gaseous MoF3(NH2)⁺, doublet, cation of: amidotrifluoromolybdenum / ωB97X-D3(BJ) / Hirshfeld spin density on the amido ligand 0.01